Simulation summary

Q: What does LAK give for Hf<sub>3</sub>W<sub>3</sub>Zn<sub>4</sub> (space group Amm2, no. 38)?
A: The D(E) averaged from about 0.2 eV below to about 0.2 eV above E<sub>F</sub> is 0.788 states/eV per atom.

Task: estimate the DFT (LDA) result for a two-dimensional structure of CdSeMoO<sub>6</sub>.
Answer: ionization potential 8.72 eV